Computed values

LAK on r²SCAN geometries run on amorphous-phase InGaZnO4, O atom (bonded to 1 In and 3 Zn at 1.92 to 2.22 Å), defect-free, quenched sample 8 (remark: such values missed their lab check; a learned potential made the glass; the sign means little, as η is near 1) finished: oxygen-17 quadrupolar coupling C_Q = -2.28 MHz